Calculated properties

formula	symmetry	case	theory	result	lab value
stumpflite (PtSb)	-	(11$\bar{2}$0) biaxial strain, ε = -2%	DFT-PBE	unit cell dimension a 4.189 angstrom; c-axis length 5.426 angstrom; ρ 12.49 g cm⁻³; mean distance to the closest neighbouring atom 2.747 angstrom; smallest first-neighbour distance of antimony 2.780 angstrom; maximum first-shell bond length around antimony 2.805 angstrom	unstrained PtSb (NiAs type, P63/mmc): a = 4.13, c = 5.482 Å
WC-type MoN	P$\bar{6}$m2	(0001) biaxial strain, ε = +2.4%	DFT-r2SCAN	unit cell dimension a 2.930 angstrom; c-axis length 2.802 angstrom; ρ 8.764 g cm⁻³; mean distance to the closest neighbouring atom 2.197 angstrom; smallest first-neighbour distance of nitrogen 2.197 angstrom; maximum first-shell bond length around nitrogen 2.197 angstrom	unstrained MoN (Bh, P-6m2): a = 2.87, c = 2.81 Å; unstrained MoN (hexagonal): density = 9.2 g/cm³ (298 K)